Calculated properties

Calculations on C on O's site next to a vacancy of O in β-Ga2O3 (C2/m) (in its lowest form at each charge) with HSE06 (remark: its two charges lie on unlike sites or axes; not checked against measurements) yield a transition level above the valence band top at a hydrostatic volume change of -1.5% (+2/0) of 2.816 eV, a transition level above the valence band top at a hydrostatic volume change of +1.5% (+2/0) of 2.768 eV, a transition level above the valence band top at -2% biaxial strain in the (001) plane (+2/0) of 2.727 eV, a transition level above the valence band top at +2% biaxial strain in the (001) plane (+2/0) of 2.740 eV, a transition level above the valence band top at -1% strain under uniaxial stress along [100] (+2/0) of 2.789 eV and a transition level above the valence band top at +1% strain under uniaxial stress along [100] (+2/0) of 2.788 eV.
Calculations on the reaction CH3CF=CH2(g) + e⁻ → CH3CCH2(g) + F⁻(g) (parent molecule: 2-fluoropropene) with r2SCAN-D4//ωB97X-D3(BJ) (remark: not checked against measurements) yield a thermochemical threshold energy at 0 K of 1.89 eV.
With B2GP-PLYP-D3(BJ)//ωB97X-D3(BJ), we obtain for gaseous Co(NH2)(chd) (name: amido(1,3-cyclohexadiene)cobalt) (remark: not checked against measurements; a ground state's spin is unsure) an anion vertical detachment energy of 1.49 eV.
With HISS, we obtain for an oxygen vacancy (VO) in sinoite (Si2N2O) (overall spin moment 1 μB when the defect charge is +1, 0 μB when it is 0) (remark: one charge is never the lowest (negative U); this method missed its lab check) a transition level above valence band (+1/0) of 1.54 eV and a transition level below conduction band (+1/0) of 5.89 eV.
With ωB97M-V/C-PCM//B3LYP-D4, we obtain for aqueous hydrolysis of the silicon–nitrogen bond by H2O in silicon nitride modeled as the Si(NH2)3-NH2 cluster (microsolvated by 3 additional waters, in pure water, associative channel) (remark: this method missed its lab check; the change with temperature is unreliable; ωB97M-V's Si-N barriers are far below those from measured etch rates) a log10 of the Eyring rate per bond in s⁻¹ (80 °C, in pure water) of 0.0 and a log10 of the Eyring rate per bond in s⁻¹ (160 °C, in pure water) of 0.9.
Calculations on a freestanding MoS2 monolayer with adsorbed AlCl3 (molecular adsorbate, areal density 0.72 nm⁻²) with r2SCAN+rVV10 (remark: not checked against measurements; counts from the monomer, though the vapour can be largely dimers) yield an adsorption energy (negative if bound) of -0.75 eV.
With TASK on r2SCAN geometries, we obtain for tetragonal SnO2 (P42/mnm) doped with 5.7×10²⁰ cm⁻³ Cl (1.04% of the O sites) (neutral dopants in a periodic supercell, undoped r2SCAN lattice parameters, C2v site symmetry, without SOC) (remark: not checked against measurements; another form is close in energy, and other methods may prefer it) a number of free electrons per dopant of 1.
With ωB97M-V//ωB97X-D3(BJ), we obtain for the gas-phase dissociation PH2(OSiMe3)⁺ → PH(OSiMe3)⁺ + H (remark: not checked against measurements) a dissociation energy at 0 K of 2.23 eV.
With harmonic transition-state theory on r2SCAN+rVV10//rev-vdW-DF2, we obtain for the reaction between surface-bound PtCl2(CO)2 and SiI3 yielding PtCl(CO)2 and SiClI3 adsorbates on the Si-terminated (011) face of PtSi (axes chosen so that b < a < c) (remark: the same calculation in rev-vdW-DF2 missed its lab check on barriers; a bond is so stretched that an adsorbate may be little more than its pieces; a pose with a barely broken bond is lower; the path may rise further; only an estimate, as no saddle converged) a log10 of the backward rate constant in s⁻¹ (300 °C, per site at unit coverages) of 13.1.
With r2SCAN-D4/SMD//B3LYP-D4, we obtain for Si–C bond cleavage in the SiC or SiCO cluster model SiF3-CH(SiH3)2 by F⁻ in aqueous solution (extra explicit waters: 3, etchant: 1 M, mechanism: associative) (remark: this method missed its lab check; the change with temperature is unreliable) a log10 of the Eyring rate per bond in s⁻¹ (80 °C, 1 mol/L of etchant) of -2.6.
With r2SCAN + spin-orbit coupling, we obtain for zirconium copper germanide (Zr3Cu4Ge2) (No. 189) (r2SCAN lattice parameters and atomic positions) a product ρλ of resistivity and mean free path (constant mean free path, along a) of 33.0 ×10⁻¹⁶ Ω m², a product ρλ of resistivity and mean free path (constant mean free path, along c) of 34.2 ×10⁻¹⁶ Ω m² and a product ρλ of resistivity and mean free path (constant mean free path, from the conductivity's mean over directions) of 33.4 ×10⁻¹⁶ Ω m².
With r2SCAN+rVV10, we obtain for an inhibitor layer of butanethiol (bound by BuSH → C4H9S* + H*) on bare NiSi(010) surface, indexed in Pnma with b as the shortest axis (cell footprint 1.13 nm²) (remark: this method missed its lab check on layers' densities and losses; the slab has a lower form) a reaction energy per added molecule (from 0 to 0.9 per nm²) of -2.58 eV, a reaction energy per added molecule (from 0.9 to 1.8 per nm²) of -2.35 eV, a reaction energy per added molecule (from 1.8 to 2.7 per nm²) of -1.82 eV, a reaction energy per added molecule (from 2.7 to 3.5 per nm²) of -1.86 eV, a reaction energy per added molecule (from 3.5 to 4.4 per nm²) of -1.26 eV and a reaction energy per added molecule (from 4.4 to 5.3 per nm²) of -0.33 eV.